Computed values

| Crystal | Space group | Functional | Colour parameter L* | a* coordinate in CIELAB color space | b* coordinate in CIELAB colour space | C* |
|---|---|---|---|---|---|---|
| PtRhLa | Imma, no. 74 | r2SCAN | 80 | 4 | 5 | 7 |
| AlIrSrSi2 | I-4m2, no. 119 | r2SCAN | 75 | 3 | 2 | 3 |